gaseous HfCl(NH3), name: amminechlorohafnium / PBE0-D3(BJ)//ωB97X-D3(BJ) (remark: not checked against measurements) / ionisation energy (vertical) 5.89 eV / ionization energy (adiabatic) 5.80 eV / electron affinity (vertical) 0.23 eV
gaseous GeH3(SMe), name: (methanethiolato)germane / B2GP-PLYP-D3(BJ)//ωB97X-D3(BJ) (remark: not checked against measurements) / ionisation energy (vertical) 8.94 eV / ionization energy (adiabatic) 8.66 eV
gaseous SiClI3, name: chlorotriiodosilane / r2SCAN-D4//ωB97X-D3(BJ) (remark: this method's mean absolute error is over its lab check's limit) / ionisation energy (vertical) 8.98 eV
gaseous InHBr, name: bromohydridoindium / r2SCAN-D4//ωB97X-D3(BJ) (remark: not checked against measurements) / ionisation energy (vertical) 8.32 eV / ionization energy (adiabatic) 7.37 eV / electron affinity (vertical) 1.61 eV / adiabatic electron affinity (AEA) 2.13 eV / VDE of the anion 2.38 eV
gaseous SrS, name: strontium monosulfide / PBE0-D3(BJ)//ωB97X-D3(BJ) (remark: not checked against measurements) / ionisation energy (vertical) 6.62 eV / ionization energy (adiabatic) 6.41 eV / electron affinity (vertical) 1.11 eV / adiabatic electron affinity (AEA) 1.19 eV / VDE of the anion 1.23 eV
gaseous SiH2(OMe), name: dihydrido(methoxo)silicon / CCSD(T)//ωB97X-D3(BJ) (remark: not checked against measurements) / ionisation energy (vertical) 8.03 eV / ionization energy (adiabatic) 6.98 eV / electron affinity (vertical) 0.58 eV / adiabatic electron affinity (AEA) 1.31 eV / VDE of the anion 2.00 eV
gaseous PbMe, name: methyllead / r2SCAN-D4//ωB97X-D3(BJ) (remark: not checked against measurements) / ionisation energy (vertical) 6.86 eV / ionization energy (adiabatic) 6.85 eV / electron affinity (vertical) 0.73 eV / adiabatic electron affinity (AEA) 0.78 eV / VDE of the anion 0.80 eV
gaseous CHCl=CHCl, name: (Z)-1,2-dichloroethylene / ωB97M-V//ωB97X-D3(BJ) / ionisation energy (vertical) 9.66 eV
gaseous LaCl3(NH3), name: amminetrichlorolanthanum / B2GP-PLYP-D3(BJ)//ωB97X-D3(BJ) (remark: not checked against measurements) / ionisation energy (vertical) 10.56 eV / ionization energy (adiabatic) 9.76 eV / electron affinity (vertical) 0.39 eV / adiabatic electron affinity (AEA) 0.72 eV / VDE of the anion 1.22 eV
gaseous W(O)H, name: hydridooxotungsten / CCSD(T)//ωB97X-D3(BJ) (remark: not checked against measurements) / ionisation energy (vertical) 8.24 eV / ionization energy (adiabatic) 7.81 eV / electron affinity (vertical) 1.47 eV / adiabatic electron affinity (AEA) 1.52 eV / VDE of the anion 1.51 eV
gaseous IrCp(C2H4), name: (cyclopentadienyl)(ethylene)iridium / CCSD(T)//ωB97X-D3(BJ) (remark: not checked against measurements) / ionisation energy (vertical) 7.18 eV / ionization energy (adiabatic) 6.90 eV / electron affinity (vertical) 0.67 eV / adiabatic electron affinity (AEA) 0.96 eV / VDE of the anion 1.10 eV
gaseous tBuNHNH2, name: tert-butylhydrazine / CCSD(T)//ωB97X-D3(BJ) / ionisation energy (vertical) 9.01 eV / ionization energy (adiabatic) 7.33 eV
gaseous Mo(CO)4(PF3), name: tetracarbonyl(trifluorophosphine)molybdenum / r2SCAN-D4//ωB97X-D3(BJ) (remark: not checked against measurements) / ionisation energy (vertical) 8.73 eV / ionization energy (adiabatic) 8.46 eV / electron affinity (vertical) 1.95 eV / adiabatic electron affinity (AEA) 2.27 eV / VDE of the anion 2.50 eV
gaseous Mg(OEt), name: ethoxomagnesium / B2GP-PLYP-D3(BJ)//ωB97X-D3(BJ) (remark: not checked against measurements) / ionisation energy (vertical) 7.43 eV / ionization energy (adiabatic) 7.31 eV / electron affinity (vertical) 1.01 eV / adiabatic electron affinity (AEA) 1.12 eV / VDE of the anion 1.16 eV
gaseous PCl, name: phosphorus monochloride / r2SCAN-D4//ωB97X-D3(BJ) (remark: not checked against measurements) / ionisation energy (vertical) 9.42 eV / ionization energy (adiabatic) 9.31 eV / electron affinity (vertical) 0.91 eV / adiabatic electron affinity (AEA) 1.06 eV / VDE of the anion 1.18 eV
gaseous AsOBr2, name: dibromooxoarsenic / CCSD(T)//ωB97X-D3(BJ) (remark: not checked against measurements) / ionisation energy (vertical) 9.98 eV / IP_ad (cation rearranges during geometry optimization) 8.99 eV / electron affinity (vertical) 3.65 eV / adiabatic electron affinity (AEA) 4.26 eV / VDE of the anion 4.57 eV
gaseous IrCp(CO)(NH3), name: ammine(carbonyl)(cyclopentadienyl)iridium / PBE0-D3(BJ)//ωB97X-D3(BJ) (remark: not checked against measurements) / ionisation energy (vertical) 6.17 eV / ionization energy (adiabatic) 6.02 eV / adiabatic EA (anion relaxes to weakly associated fragments) 0.37 eV / anion vertical detachment energy (anion consists of loosely bound fragments) 1.95 eV
gaseous Te(iPr)F, name: fluoro(isopropyl)tellurium / CCSD(T)//ωB97X-D3(BJ) (remark: not checked against measurements) / ionisation energy (vertical) 8.31 eV / ionization energy (adiabatic) 8.24 eV / electron affinity (vertical) 0.22 eV / adiabatic electron affinity (AEA) 0.94 eV / VDE of the anion 1.82 eV
gaseous Ir(O)H2, name: dihydridooxoiridium / ωB97M-V//ωB97X-D3(BJ) (remark: not checked against measurements) / ionisation energy (vertical) 9.80 eV / ionization energy (adiabatic) 9.16 eV / electron affinity (vertical) 1.97 eV / adiabatic electron affinity (AEA) 2.16 eV / VDE of the anion 2.33 eV
gaseous Re(OH)2, name: dihydroxorhenium / ωB97M-V//ωB97X-D3(BJ) (remark: not checked against measurements; includes a large, rough spin-orbit shift; a ground state's spin is unsure) / ionisation energy (vertical) 8.49 eV / adiabatic electron affinity (AEA) 0.88 eV
gaseous AsH(SiH3), name: hydrido(silyl)arsenic / ωB97M-V//ωB97X-D3(BJ) (remark: not checked against measurements) / ionisation energy (vertical) 8.96 eV / IP_ad (cation rearranges during geometry optimization) 8.04 eV / electron affinity (vertical) 1.57 eV / adiabatic electron affinity (AEA) 1.72 eV / VDE of the anion 1.83 eV
gaseous In(dmae), name: (2-dimethylaminoethoxo)indium / CCSD(T)//ωB97X-D3(BJ) (remark: not checked against measurements) / ionisation energy (vertical) 7.87 eV / ionization energy (adiabatic) 7.62 eV
gaseous V(O)Me, name: methyloxovanadium / PBE0-D3(BJ)//ωB97X-D3(BJ) (remark: not checked against measurements) / ionisation energy (vertical) 8.16 eV / ionization energy (adiabatic) 7.79 eV / electron affinity (vertical) 1.15 eV / adiabatic electron affinity (AEA) 1.25 eV / VDE of the anion 1.36 eV
gaseous Sn(SH)4, name: tetrakis(sulfanyl)tin / CCSD(T)//ωB97X-D3(BJ) (remark: not checked against measurements) / ionisation energy (vertical) 9.78 eV / ionization energy (adiabatic) 9.08 eV / electron affinity (vertical) 0.40 eV / adiabatic electron affinity (AEA) 1.50 eV / VDE of the anion 2.69 eV